At the SevenNet-l3i5 (machine-learned potential) level, Pb7S2SeTe4 in R3m shows an arithmetic mean of the Voigt and Reuss shear moduli of 21.13 GPa, an isotropic Young's modulus in the Voigt–Reuss–Hill (VRH) scheme of 54.28 GPa, an elastic tensor component C11 of 68.00 GPa, an elastic tensor component C12 of 25.10 GPa, an elastic tensor component C13 of 33.05 GPa and an elastic tensor component C33 of 59.69 GPa. According to MACE-MPA-0 (machine-learned potential), α-MoGe2 has a bulk modulus B0 of 157 GPa. At the GGA-PBEsol level, Ba2HfNbO6 in Fm-3m (+1% biaxial strain in the (111) plane) shows a density of states within about 0.2 eV of the Fermi energy of 0.222 states/eV per atom, a strain energy per atom of 2.470 meV per atom and a mean in-plane stress σ∥ (positive = tensile) of 3.009 GPa. At the r²SCAN level, Sr2FeAsO6 in I4/m (spins ferromagnetic) shows a largest atomic spin magnetic moment of 4.080 μ_B and a median optical excitation energy of 7.661 eV. According to HSE, In3GaP3Sb in Cm (+3% uniaxial strain along [010]) has a calculated smallest valence-to-conduction band gap at the same k-point of 0.430 eV. According to rVV10, C4H16Cl4FeN2 in P21/c (at 1.5 GPa) has a magnetization M of 0.1 μ_B/atom. At the SCAN level, MgYPd in P63/mmc (remark: doubtful: it includes the strain energy of another functional's geometry) shows a ΔEf of -0.7 eV per atom. According to GGA-PBEsol, Sr2Ca2SiGe in Imma has a ΔEf of -0.5 eV per atom. At the SevenNet-0 (machine-learned potential) level, UCuBi2 in P4/nmm (remark: not the ground state) shows a bulk modulus B0 of 67 GPa. According to r²SCAN, Ti2IrAl3 in Cmmm has a ΔEf of -0.7 eV per atom. According to GGA-PBEsol, CaInAsS in R3m has an arithmetic mean of the Voigt and Reuss shear moduli of 5.71 GPa, an isotropic Young's modulus in the Voigt–Reuss–Hill (VRH) scheme of 16.46 GPa, an elastic tensor component C11 of 70.74 GPa, an elastic tensor component C12 of 37.67 GPa and an elastic tensor component C13 of 32.25 GPa. According to r²SCAN+D3(BJ), FeO4 in C2/c (at 1.5 GPa) (remark: doubtful: two programs disagree under rev-vdW-DF2) has a volume per atom of 12 A^3/atom.